Simulation summary

| Formula | Space group | Case | Functional | Remark | Result | measured |
|---|---|---|---|---|---|---|
| bcc iron | Im-3m | - | GGA-PBEsol | - | mean density of states in a window of roughly ±0.2 eV centred on E_F 0.919 states/eV per atom; ⟨v_F⟩ 4.121 10⁵ m/s; spin polarisation near the Fermi level 47.15 %; largest on-site spin moment 2.199 Bohr magnetons | ordered moment = 2.22 μB (bcc, for Fe, polarised neutron diffraction) |
| MnFePt3Ni3 | P-4m2 | on the lattice of MnFeCo3Ni3 | GGA-PBEsol | doubtful | mean density of states in a window of roughly ±0.2 eV centred on E_F 1.086 states/eV per atom; spin polarisation near the Fermi level 3.24 % | - |